Simulation summary

| Compound | System | Theory | Remark | IS energy referenced to the separated reactants, neutral site and gas-phase H₂S [eV] | Apparent activation energy relative to the separated neutral site and gas-phase H₂S [eV] | Final-state energy relative to the isolated neutral site and gas-phase H₂S [eV] |
|---|---|---|---|---|---|---|
| missing O atom near the interface of amorphous SiO₂ with amorphous InGaZnO₄, atomistic model 2 | 5.4 Å into the amorphous SiO2 from interface 1, total charge 0, reaction: Si-Si + H2S → Si-SH + H-Si | hybrid DFT (HSE06) | one path at one site in one model; an end point may not be fully relaxed; not checked against measurements | 0.42 | 2.59 | 0.80 |